Task: estimate the LAK on r2SCAN geometries result for an O atom (bonded to 2 In and 1 Zn; 3.13 Å from the defect) at an O vacancy (charge +2; the missing O was bonded to 2 In and 1 Ga; nearest metals In at 1.9 Å, In at 2.5 Å, Ga at 2.7 Å, Ga at 3.4 Å and In at 3.8 Å) in low-density a-InGaZnO4 model with ρ = 4.75 g·cm⁻³ (remark: such values missed their lab check; a learned potential made the glass; the sign means little, as η is near 1).
Answer: quadrupole coupling C_Q of ¹⁷O 4.67 MHz